Computed values

Formula  Space group  Case  Method  Remark  Result
surface-hydroxylated m-HfO2(-111) (2.3 OH_t and 2.3 OH_br per nm²)  -  C atom (in C7H11HfN; bonded to H, 2 C and Hf; one of 5 alike) of the adsorbed product of the step O-H* + O-Hf(C5H5)(NMe2)2* → (O)2Hf(C5H5)(NMe2)* + HNMe2 (earlier: HfCp(NMe2)3 binds at O-H and loses NMe2 as HNMe2), adsorbed at an areal density of 0.76/nm²  PBEsol ΔSCF on r2SCAN+rVV10 geometries  its lab check passed, but had no case like this; the product may have lower forms  C 1s core ionization energy (relative to the vacuum level of the surface with no adsorbate, calibrated using one experimental peak) 289.52 eV
bare ruthenium(0001)  -  isopropoxodimethylaluminium adsorbed on a full inhibitor layer of acetylacetone (enol) (bound by Hacac → C5H7O2* + ½ H2; 2.5 per nm²), less one molecule per cell,, 1.57 nm² supercell  optB88-vdW//r2SCAN+rVV10  not checked against measurements  molecular adsorption energy, E(surface + molecule) − E(surface) − E(molecule) -1.64 eV
zinc-blende SiGe  -  platinum hopping between interstitial positions, an ordered alloy, path: the lowest for long-range travel, charge 0  PBEsol  not checked against measurements  lowest principal value of the elastic dipole difference, saddle point minus orientation-averaged ground state (positive = expansive) -4.8 eV; intermediate principal component of the activation elastic dipole, saddle point minus orientation-averaged ground state (positive if it expands the crystal) -4.3 eV; highest principal value of the activation elastic dipole tensor (saddle point minus orientation-averaged ground state, positive for expansion) 2.7 eV
a-Ga2O3 containing one excess H2O as molecular water or two hydroxyls  -  at a site beside a void where it rests at charge 0 as two hydroxyls, with O bonded to Ga at 1.89 Å, Ga at 1.92 Å, and O bonded to Ga at 1.93 Å, Ga at 2.14 Å  r²SCAN  a learned potential made the glass; not checked against measurements, and a related check on crystals missed; one site in one model  E_2OH − E_molecule -0.96 eV
Cl_C in a stack of (001)-oriented m-HfO2 between (001)-oriented Ti3AlC electrodes  -  electrode side of interface 1, 0.8 Å from the interface, 6 Ti neighbours, 7.5×10¹³ /cm²  PBEsol  one site in one model; the defect moves or rebonds away from this site; unstable Bader basins  chlorine Bader charge -1.19 e
clean RuAl(110)  -  Co atom (in C10H9Co2O4; bonded to 4 C and Co, and to 2 Al and 2 Ru of the surface) of reacted dicobalt hexacarbonyl tert-butylacetylene (split into C10H9Co2O4 (on Al and Ru), 2 × CO (on Ru) and H (on Ru)), adsorbed at an areal density of 1.00/nm²  r2SCAN+rVV10  other products may be lower  longest adsorbate–surface Co–Ru bond 3.07 Å; vertical distance above the highest heavy atom of the adsorbate-free surface 2.0 Å
amorphous InGaZnO4 generated with a cooling rate of 3 K/ps  -  Ga atom (bonded to 4 O; 2.39 Å from the defect) at interstitial H (charge -1; as H on metal; nearest metals Ga at 1.7 Å, Zn at 1.9 Å, Ga at 2.4 Å, Ga at 2.6 Å and Ga at 3.2 Å)  r²SCAN  not checked against measurements; a learned potential made the glass; usually not the lowest form at this charge; without the cell's charged background, about 0.2 eV higher per unit of positive charge; with the core hole its sign may differ  Ga 1s binding energy shift in the initial-state approximation, relative to the Ga mean in the pristine film 0.49 eV; Ga 1s binding energy shift in the initial-state approximation, relative to the same atom without the defect -0.08 eV
BCl3 adsorbate on Ir(111)  -  -  rev-vdW-DF2  this method missed its lab check  adsorption energy E_ads (negative = bound) -1.26 eV; formation energy referenced to gas-phase HCl, BH3 and H2 -3.67 eV
gaseous MoBr(CO)4  -  name: bromotetracarbonylmolybdenum  binary-encounter-Bethe (BEB) theory on Hartree-Fock orbitals with an ωB97M-V threshold  not checked against measurements; Hartree-Fock's electronic state may differ from DFT's  peak total electron-impact ionisation cross-section 18.3 Å²; electron kinetic energy at the ionisation cross-section peak (E_peak) 84 eV
beta-carborundum  -  carbon-site phosphorus, [defect] = 1×10²⁰ cm⁻³, q = +1, ignoring scattering from mobile carriers  PBEsol (partly with r2SCAN force constants) + T-matrix and Boltzmann transport  the same calculation in r2SCAN missed its lab check on dopants that give free carriers; the defect's scattering is probably a little low  average rate of phonon scattering by defects at 2 THz 0.074 ns⁻¹; average rate of phonon scattering by defects at 3 THz 0.47 ns⁻¹; average rate of phonon scattering by defects at 4 THz 2.1 ns⁻¹; average rate of phonon scattering by defects at 6 THz 45 ns⁻¹; average rate of phonon scattering by defects at 8 THz 130 ns⁻¹; average rate of phonon scattering by defects at 12 THz 52 ns⁻¹
a-InGaZnO (In:Ga:Zn = 2:1:2)  -  O atom (bonded to 2 In and 1 Ga; to 2 In, 1 Ga and 1 Zn without the defect; 2.97 Å from the defect) at interstitial H (charge -1; as H on metal; nearest metals Ga at 1.7 Å, In at 1.9 Å, In at 3.0 Å, Ga at 3.0 Å and In at 3.2 Å)  HSE06 on r2SCAN geometries  such values missed their lab check; a learned potential made the glass; usually not the lowest form at this charge  ¹⁷O NMR quadrupolar coupling parameter C_Q 2.58 MHz
aqueous cleavage of the Si-O bond of Si(OSi(OH)3)2F-OSi(OH)3 (a cluster model of SiO2) by HF  -  3 additional explicit H₂O, etchant at 1 mol L⁻¹, associative reaction path  r2SCAN-D4/SMD//B3LYP-D4  this method missed its lab check; the change with temperature is unreliable  decadic logarithm of the Eyring–Polanyi rate per bond in s⁻¹ at 80 °C with etchant at 1 mol dm⁻³ 4.3
the reaction TiBr* + H* → Ti* + HBr* on Al-terminated Al3Ti(110)  -  -  harmonic transition-state theory on rev-vdW-DF2  this method missed its lab check on barriers; the saddle is mainly another motion than the bond's breaking  log10 of the reverse rate constant in s⁻¹ at 300 °C, per site at unit coverages 11.3
rhombohedral Ni2LaSi  R-3m, rhombohedral  (0001) surface orientation, [11-20] transport direction, no grain boundaries, purely diffuse surface scattering  r2SCAN + a Boltzmann size-effect model  not checked against measurements; its bulk resistivity comes from a calculation that missed its lab check  resistivity at 295 K for a film thickness of 5 nm 16.7 uOhm cm; resistivity at 295 K for a film thickness of 10 nm 14.4 uOhm cm; resistivity at 295 K for a film thickness of 20 nm 13.2 uOhm cm
Si(100)-(2×1) slab with one OH at the same end of every dimer in a row and one H at the opposite end  -  F atom (bonded to Si of the surface; one of 2 alike) of reacted F2 (split into 2 × F (on Si)), adsorbed at an areal density of 0.85/nm²  PBEsol ΔSCF on r2SCAN+rVV10 geometries  other products may be lower  F 1s core ionization energy (relative to the vacuum level of the surface with no adsorbate, calibrated using one experimental peak) 690.00 eV
gas-phase reaction LiI → Li + I  -  -  ωB97M(2)//PBE0-D3(BJ)  not checked against measurements  bond dissociation enthalpy at 298 K 337.5 kJ/mol
Cl-loss channel forming Hf(SiCl3)Cl2⁻ in DEA to gaseous Hf(SiCl3)Cl3  -  -  ωB97M-V//ωB97X-D3(BJ)  not checked against measurements  thermochemical reaction threshold ΔE(0 K) 3.36 eV
third transition state for In–P bond cleavage in InCl2(H2O)-PH2 (InP cluster model) by HF in water  -  3 further explicit waters, etchant at 1 mol/L, a path on which the metal first binds the new group; at this point: In-P breaks  ωB97M-V/SMD//B3LYP-D4  -  In–P(leaving group) Wiberg bond index 0.07; intrinsic atomic orbital partial charge on the central indium atom 1.34 e; IAO charge on the leaving P 0.06 e
tetragonal P42/nmc ZrO2 with Y substituting 6.25% of the cation sites and charge-compensating vacancies on 1.56% of the O sites  -  epitaxial constraint: polar phase (001), biaxial strain 0%, orientation of lowest energy for this phase, 1 SQS, Zr30Y2O63  r2SCAN+rVV10  -  average dynamical charge of Y, Born (transverse) 3.99 e; average dynamical charge of Zr, Born (transverse) 5.39 e; average dynamical charge of O, Born (transverse) -2.69 e
shorted thin-film capacitor of wurtzite-structured AlN(0001) with V-terminated VN(111) as top and bottom electrodes  -  film: 8 cation layers, single domain, electrodes: cubic (B1) VN strained to film, interfaces: abrupt  LDA on r2SCAN+rVV10 geometries  not checked against measurements; the electrode is strained by up to 5.6%; an electrode reconstructed  out-of-plane electric field E_film (negative if opposed to the polarization P) 6.9 MV/cm
gaseous CH2Br2  -  name: dibromomethane  r2SCAN-D4//ωB97X-D3(BJ)  this method's mean absolute error is over its lab check's limit  IE_v 10.09 eV
native cobalt oxide, modelled as wurtzite CoO(0001) with 5.7 bridging OH/nm²  -  reaction Hf(OiPr)4 → Hf(OiPr)3* + OiPr* (Hf(OiPr)4 = tetraisopropoxohafnium), 1.40 nm² supercell  rev-vdW-DF2//r2SCAN+rVV10  r2SCAN+rVV10 missed its lab check on barriers; includes a rearrangement of the surface; the saddle may be that of another motion; this method nearly closes the oxide's gap  activation energy E_a referenced to the adsorbed state 0.86 eV
dissociation of adsorbed Rh(cyclo[CCHCHCHCH]) into Rh* and cyclo[CCHCHCHCH]* on Rh(211)  -  -  harmonic transition-state theory on rev-vdW-DF2  this method missed its lab check on barriers  log10(k_1/s⁻¹), forward step, T = 200 °C 2.8; log10(k_1/s⁻¹), forward step, T = 300 °C 4.6; log10(k_1/s⁻¹), forward step, T = 400 °C 5.9; log10 of the reverse rate constant in s⁻¹ at 300 °C, per site at unit coverages 4.9
clean NiSi(010) (Pnma setting, b the shortest axis)  -  surface Ni atom (bonded to 4 Si, and to Cl of the adsorbate; 0.2 Å above the adsorbate-free surface's top heavy atom) beside reacted TaCl5 (split into Cl3Ta (on Ni and Si) and 2 × Cl (on Si)), adsorbed at an areal density of 0.89/nm²  r2SCAN ΔSCF on r2SCAN+rVV10 geometries  its lab check passed, but had no case like this; the thin slab distorts; the surface is metastable, as it has a lower form; its calibration, in a metal, may not carry over; other products may be lower  Ni 2p3/2 core-level binding energy relative to E_F (calibrated against one experimental peak) 852.89 eV